| Formula | System | Method | Remark | Result |
|---|---|---|---|---|
| Si(NMe2)4 adsorbed on α-cristobalite SiO2(101) with 4.9 single silanols per nm² | molecularly adsorbed at 0.61 per nm² | rev-vdW-DF2//r²SCAN+rVV10 | the same calculation in r2SCAN+rVV10 missed its lab check | adsorption energy, defined as E(adsorbate/surface) − E(surface) − E(free adsorbate) -0.87 eV |
| Me2AlCl on H-terminated Si(111) (one H per top-layer Si atom) | molecularly adsorbed at 0.87 per nm² | RPA+rSE@PBEsol//r²SCAN+rVV10 | not checked against measurements; counts from the monomer, though the vapour can be largely dimers | adsorption energy, defined as E(adsorbate/surface) − E(surface) − E(free adsorbate) -0.45 eV |
| Ga2Cl6 adsorbed on hydroxylated α-Al2O3(0001), with 15.3 bridging OH per nm² | coverage 0.73 per nm², intact | HSE06-D3//r²SCAN+rVV10 | not checked against measurements; partly dissociated, with a bond stretched by over 18%; at best metastable, as a reacted form is lower in r2SCAN+rVV10 | adsorption energy, defined as E(adsorbate/surface) − E(surface) − E(free adsorbate) -2.86 eV |
| tricarbonyl(2,3-dimethylbutadiene)ruthenium adsorbed on β-Si3N4(0001) with 6.0 NH2 and 6.0 NH per nm² | molecularly adsorbed at 0.67 per nm² | r²SCAN+rVV10 | not checked against measurements | adsorption energy, defined as E(adsorbate/surface) − E(surface) − E(free adsorbate) -0.61 eV |
| adsorbed MoOBr3 on Mo(111) | - | r²SCAN+rVV10//rev-vdW-DF2 | the same calculation in rev-vdW-DF2 missed its lab check; some starts fell apart, so it may be short-lived | energy of adsorption (negative = exothermic) -6.11 eV; ΔE_f [Mo(s), HBr(g), H2O(g), H2(g) reference] -6.87 eV |
| H2S adsorbed on hydroxylated m-HfO2(001), 7.6 bridging OH nm⁻² | molecularly adsorbed at 0.95 per nm² | ωB97M-V//r²SCAN+rVV10 | not checked against measurements | adsorption energy, defined as E(adsorbate/surface) − E(surface) − E(free adsorbate) -0.62 eV |
| Mo(CO)6 adsorbed on bare anatase TiO2(101) | coverage 0.86 per nm², intact | ωB97M-V//r²SCAN+rVV10 | not checked against measurements | adsorption energy, defined as E(adsorbate/surface) − E(surface) − E(free adsorbate) -0.91 eV |
| tBuCOOH adsorbed on TiN(111), with a full layer of O in the places of the next N, and H on one O in three | coverage 1.08 per nm², intact | vdW-DF2 | not checked against measurements; an idealized termination | adsorption energy, defined as E(adsorbate/surface) − E(surface) − E(free adsorbate) -0.93 eV |